Calculated properties

compound & case & theory & remark & result \\
\hline
amorphous HfO2 with 6.7 OH per nm² & tris(methylcyclopentadienyl)yttrium adsorbed on a full inhibitor layer of butanethiol (bound by BuSH + OH* → C4H9S* + H2O; 3.3 per nm²), 1.19 nm² cell, gas at 10 Pa & transition-state theory on rev-vdW-DF2//r2SCAN+rVV10 & not checked against measurements; crowded by its periodic images; one patch of a glass that a learned potential made; with estimated vibrations & log10(equilibrium coverage) of the molecularly adsorbed species at 250 °C, as a fraction of sites and with reactions neglected -7.2 \\
clean W(110) & bis(cyclopentadienyl)dimethylhafnium adsorbed on a full inhibitor layer of aniline (bound by aniline → C6H6N* + ½ H2; 2.7 per nm²), less one molecule per cell,, surface cell area 1.48 nm², p = 10 Pa & transition-state theory on optB88-vdW//r2SCAN+rVV10 & not checked against measurements; with estimated vibrations & log10(equilibrium coverage) of the molecularly adsorbed species at 250 °C, as a fraction of sites and with reactions neglected -3.7 \\
TiN(100) (clean surface) & MoCl5 adsorbed on a full inhibitor layer of pentanenitrile (bound by BuCN → C5H8N* + ½ H2; 2.8 per nm²), less one molecule per cell,, surface cell area 1.78 nm², p = 10 Pa & transition-state theory on optB88-vdW//r2SCAN+rVV10 & not checked against measurements; its electronic state is in doubt; with estimated vibrations & log10(equilibrium coverage) of the molecularly adsorbed species at 400 °C, as a fraction of sites and with reactions neglected 0.0 \\